Calculated properties

PBEsol ΔSCF on r²SCAN+rVV10 geometries gives a Si atom (in C4H13N2Si; bonded to H and 2 N, and to O of the surface) of the adsorbed product of the step O-H* + SiH(NMe2)3 → O-SiH(NMe2)2* + HNMe2 on Ge(100)-(2×1), with one OH and one H on each dimer, and every OH on the same side of the row (coverage 0.78 per nm²) (remark: its lab check passed, but had no case like this; the product may have lower forms) an E_B(Si 2p3/2) (adsorbate-free surface E_vac = 0, calibrated to one experimental line) of 105.61 eV.